crystal  system  theory  remark  O K-edge absorption onset at a cross section of 0.25 Mb [eV]  intensity-weighted mean energy of the O K-edge absorption (528–548 eV) [eV]  O K-edge NEXAFS peak position (1st of 3) [eV]  absorption peak position E_peak at the O K edge (peak 2 of 3) [eV]  E_peak (O K-edge absorption, peak 3 of 3) [eV]
low-density amorphous InGaZnO4 (4.75 g/cm³)  O atom (neighbours Zn at 1.90 Å (which has 5 O), In at 2.01 Å (4 O), In at 2.03 Å (5 O)), defect-free, quenched sample 2, 1 eV broadening, energy scale calibrated to ZnO's measured peak  r2SCAN with half a core hole  such values missed their lab check; a learned potential made the glass  531.04  538.58  535.1  536.9  539.3